DFT results

PBEsol predicts that a (10-10)-oriented surface of wurtzite SiGe (space group P63mc) (H-terminated 6.8 Å slab) has a z_max − z_min of the non-H nuclei in the slab of 4.431 Å and a closest contact distance among atoms other than hydrogen of 2.382 Å.

PBEsol gives the (10-10) surface of hexagonal-diamond Ge (space group P63/mmc) (10.4 Å film, hydrogen-capped) a z_max − z_min of the non-H nuclei in the slab of 7.990 Å and a closest contact distance among atoms other than hydrogen of 2.444 Å.

PBEsol predicts that a (11-20)-oriented surface of SnSi2 (space group P3m1) (H-terminated 8.2 Å slab) has a z_max − z_min of the non-H nuclei in the slab of 6.372 Å and a closest contact distance among atoms other than hydrogen of 2.342 Å.

PBEsol gives the (010) surface of SiGe3 (space group Imm2) (6.5 Å film, hydrogen-capped) a z_max − z_min of the non-H nuclei in the slab of 3.992 Å and a closest contact distance among atoms other than hydrogen of 2.387 Å.

PBEsol predicts that a (100)-oriented surface of Si5C (space group I-4m2) (H-terminated 5.4 Å slab) has a z_max − z_min of the non-H nuclei in the slab of 3.857 Å and a closest contact distance among atoms other than hydrogen of 1.901 Å.

PBE predicts that the (11-20) surface of SnSi3 (space group P3m1) (4.1 Å film, hydrogen-capped) has a z_max − z_min of the non-H nuclei in the slab of 2.150 Å and a closest contact distance among atoms other than hydrogen of 2.356 Å.

PBEsol gives a (111)-oriented surface of c-Si (H-terminated 12.6 Å slab) a z_max − z_min of the non-H nuclei in the slab of 10.15 Å and a closest contact distance among atoms other than hydrogen of 2.348 Å.

r2SCAN gives a (110)-oriented surface of cubic diamond (C) (H-terminated 8.8 Å slab) a z_max − z_min of the non-H nuclei in the slab of 7.510 Å and a closest contact distance among atoms other than hydrogen of 1.522 Å.

PBEsol gives the (11-20) surface of SnSiGe2 (space group R3m) (6.2 Å film, hydrogen-capped) a z_max − z_min of the non-H nuclei in the slab of 4.275 Å and a closest contact distance among atoms other than hydrogen of 2.390 Å.

PBEsol predicts that a (111)-oriented surface of α-Sn (H-terminated 3.8 Å slab) has a z_max − z_min of the non-H nuclei in the slab of 0.833 Å and a closest contact distance among atoms other than hydrogen of 2.796 Å.

PBEsol predicts that a (11-20)-oriented surface of Ge2Sn (space group P-3m1) (H-terminated 8.4 Å slab) has a z_max − z_min of the non-H nuclei in the slab of 6.434 Å and a closest contact distance among atoms other than hydrogen of 2.443 Å.

PBEsol predicts that a (11-20)-oriented surface of wurtzite SnC (space group P63mc) (H-terminated 8.9 Å slab) has a z_max − z_min of the non-H nuclei in the slab of 7.094 Å and a closest contact distance among atoms other than hydrogen of 2.158 Å.

r2SCAN gives a (10-10)-oriented surface of 4H-SiC (H-terminated 5.3 Å slab) a z_max − z_min of the non-H nuclei in the slab of 4.406 Å and a closest contact distance among atoms other than hydrogen of 1.871 Å.

r2SCAN gives a (001)-oriented surface of Ge2Si (space group C2/c) (H-terminated 9.7 Å slab) a z_max − z_min of the non-H nuclei in the slab of 7.196 Å and a closest contact distance among atoms other than hydrogen of 2.346 Å.

PBEsol predicts that the (11-20) surface of Sn3Si (space group P3m1) (8.8 Å film, hydrogen-capped) has a z_max − z_min of the non-H nuclei in the slab of 6.835 Å and a closest contact distance among atoms other than hydrogen of 2.590 Å.

PBE gives the (11-20) surface of SnSi5 (space group P3m1) (6.0 Å film, hydrogen-capped) a z_max − z_min of the non-H nuclei in the slab of 4.305 Å and a closest contact distance among atoms other than hydrogen of 2.354 Å.

PBEsol predicts that a (001)-oriented surface of SnGe3 (space group C2/m) (H-terminated 14.3 Å slab) has a z_max − z_min of the non-H nuclei in the slab of 12.46 Å and a closest contact distance among atoms other than hydrogen of 2.451 Å.

r2SCAN gives a (001)-oriented surface of SiSn (space group Pmma) (H-terminated 6.1 Å slab) a z_max − z_min of the non-H nuclei in the slab of 4.222 Å and a closest contact distance among atoms other than hydrogen of 2.444 Å.

r2SCAN gives a (100)-oriented surface of SnSi2Ge3 (space group Pmn21) (H-terminated 6.1 Å slab) a z_max − z_min of the non-H nuclei in the slab of 4.287 Å and a closest contact distance among atoms other than hydrogen of 2.383 Å.

PBE gives a (100)-oriented surface of Ge5Si (space group I-4m2) (H-terminated 8.1 Å slab) a z_max − z_min of the non-H nuclei in the slab of 5.996 Å and a closest contact distance among atoms other than hydrogen of 2.415 Å.

PBE predicts that a (001)-oriented surface of GeSi3 (space group C2/m) (H-terminated 6.7 Å slab) has a z_max − z_min of the non-H nuclei in the slab of 5.356 Å and a closest contact distance among atoms other than hydrogen of 2.371 Å.

PBEsol predicts that the (100) surface of SnGeSi (space group Imm2) (4.1 Å film, hydrogen-capped) has a z_max − z_min of the non-H nuclei in the slab of 2.135 Å and a closest contact distance among atoms other than hydrogen of 2.378 Å.

r2SCAN gives a (11-20)-oriented surface of Si3GeSn2 (space group P3m1) (H-terminated 4.1 Å slab) a z_max − z_min of the non-H nuclei in the slab of 2.386 Å and a closest contact distance among atoms other than hydrogen of 2.348 Å.

PBE predicts that a (110)-oriented surface of SnGe (space group F-43m) (H-terminated 4.4 Å slab) has a z_max − z_min of the non-H nuclei in the slab of 2.124 Å and a closest contact distance among atoms other than hydrogen of 2.642 Å.